| crystal | space group | case | functional | remark | formation energy [eV/atom] |
|---|---|---|---|---|---|
| CoCdF5 | Immm | - | HSE | - | -2.3 |
| Al3In4P6Sb | R3m | - | HSE | - | -0.4 |
| CuFeSi | Cmcm | - | r²SCAN | - | 0.0 |
| Ti6Sb2O | C2/m | - | HSE | - | -0.9 |
| ZrTi2NbN4 | R3m | - | GGA-PBEsol | - | -1.7 |
| GaAl2Zn3Au3Ti3 | P-1 | P-1 order with 44% unlike pairs | r²SCAN+SOC | doubtful: it includes the strain energy of another functional's geometry | -0.4 |
| InGa6As3Sb4 | R3m | - | r²SCAN | - | -0.3 |
| Ta4Li3CsSe12 | Im-3 | - | GGA-PBEsol | - | -0.8 |